First-principles data

cubic NiW2 intermetallic (Fm-3m, cubic) / DFT-PBEsol / energy of formation: 0.81 eV/atom
orthorhombic barium tin zirconium oxide BaSnZr2O6 (Amm2, orthorhombic) / DFT-PBEsol / energy of formation: -2.94 eV/atom
trigonal magnesium zinc oxide MgZnO2 (P3m1, trigonal) / DFT (r2SCAN) (remark: doubtful: it includes the strain energy of another functional's geometry) / energy of formation: -2.29 eV/atom
tetragonal hafnium ruthenium nitride Hf4RuN5 (I4/mmm, tetragonal) / DFT-PBEsol (remark: doubtful: it includes the strain energy of another functional's geometry) / energy of formation: -1.50 eV/atom
tetragonal silver gallium vanadium telluride Ag2GaVTe4 (I-4, tetragonal) / PET-OMat-S (machine-learned potential) / energy of formation: -0.17 eV/atom
monoclinic mercury zinc sulfide HgZn5S6 (Pm, monoclinic) / PET-OMat-S (machine-learned potential) / energy of formation: -0.69 eV/atom
trigonal magnesium zinc oxide MgZn3O4 (P3m1, trigonal) / DFT (LDA) / energy of formation: -2.04 eV/atom
monoclinic Ag6STeI2 (C2, monoclinic) / PET-OMAD-S (machine-learned potential) / energy of formation: -0.08 eV/atom
monoclinic Sc2GeSiO7 (Cm, monoclinic) / r2SCAN+D3(BJ)-ATM / energy of formation: -3.13 eV/atom
Ge4S2TeSe (Pm) / SevenNet-l3i5 (machine-learned potential) (remark: doubtful: it includes the strain energy of another functional's geometry) / energy of formation: -0.18 eV/atom
ZrTiSi2 (Pmn21) / PBE+rVV10L (remark: doubtful: it includes the strain energy of another functional's geometry) / energy of formation: -0.87 eV/atom
orthorhombic MgSiN2 (Pna21) / PBE+D3 (remark: doubtful: it includes the strain energy of another functional's geometry) / energy of formation: -1.29 eV/atom
tetragonal barium zirconium tin oxide Ba2ZrSnO6 (P4/mmm, tetragonal) / DFT (r2SCAN) (remark: doubtful: it includes the strain energy of another functional's geometry) / energy of formation: -3.06 eV/atom
6H-carborundum (P63mc, hexagonal) / PET-OMAD-S (machine-learned potential) / energy of formation: -0.27 eV/atom; vs expt.: formation enthalpy -65.2 kJ/mol (6H, 298 K)
rhombohedral ZrYAg6 intermetallic (R-3m, rhombohedral) / SevenNet-l3i5 (machine-learned potential) / energy of formation: -0.11 eV/atom
trigonal magnesium tin oxide MgSnO2 (P3m1, trigonal) / DFT-PBE / energy of formation: -1.71 eV/atom
rhombohedral ScBiSb2Te6 (R3m, rhombohedral) / rev-vdW-DF2 / energy of formation: -0.41 eV/atom
rhombohedral scandium indium aluminum oxide ScIn2AlO6 (R3, rhombohedral) / DFT-PBEsol / energy of formation: -2.44 eV/atom
trigonal MnRu2Co intermetallic (P3m1, trigonal) / DFT-PBEsol / energy of formation: 0.08 eV/atom
Sr2MgReS6 (Fm-3m) / DFT-PBE / energy of formation: -0.96 eV/atom
hexagonal Cu3PBi (P-6m2, hexagonal) / PBE+D3 / energy of formation: 0.32 eV/atom
trigonal MoRuCN (P3m1, trigonal) / DFT-PBE (remark: doubtful: it includes the strain energy of another functional's geometry) / energy of formation: -0.04 eV/atom
NbWSe4 (P-6m2) / DFT (LDA) (remark: doubtful: it includes the strain energy of another functional's geometry) / energy of formation: -0.69 eV/atom
rhombohedral cadmium tin antimonide CdSnSb2 (R3m, rhombohedral) / revTPSS (remark: doubtful: it includes the strain energy of another functional's geometry) / energy of formation: 0.07 eV/atom